## O6 Rh1 Sc3 (space group R-3), gap: HSE06, wavelength: 589, thickness: 500
PBE with spin-orbit coupling, by independent particles and with the shift to HSE06's gap, at long wavelengths results
long-wave refractive index by independent particles with spin-orbit coupling: 2.19
long-wave birefringence by independent particles with spin-orbit coupling: 0.013

## Li2SrSnS4 (space group I-42m), gap: HSE06, wavelength: 589, thickness: 500
PBE with spin-orbit coupling, by independent particles and with the shift to HSE06's gap, at long wavelengths results
long-wave refractive index by independent particles with spin-orbit coupling: 2.25
long-wave birefringence by independent particles with spin-orbit coupling: 0.044

## AgAlTe2 (space group I-42d), gap: HSE06, wavelength: 589, thickness: 500
PBE with spin-orbit coupling, by independent particles and with the shift to HSE06's gap, at long wavelengths results
long-wave refractive index by independent particles with spin-orbit coupling: 2.80
long-wave birefringence by independent particles with spin-orbit coupling: 0.030

## Br3 Li1 Pb1 (space group Pnma), gap: HSE06, wavelength: 589, thickness: 500
PBE with spin-orbit coupling, by independent particles and with the shift to HSE06's gap, at long wavelengths results
long-wave refractive index by independent particles with spin-orbit coupling: 2.30
long-wave birefringence by independent particles with spin-orbit coupling: 0.070

## La1 Lu1 S3 (space group Cmcm), gap: HSE06, wavelength: 589, thickness: 500
PBE with spin-orbit coupling, by independent particles and with the shift to HSE06's gap, at long wavelengths results
long-wave refractive index by independent particles with spin-orbit coupling: 2.63
long-wave birefringence by independent particles with spin-orbit coupling: 0.068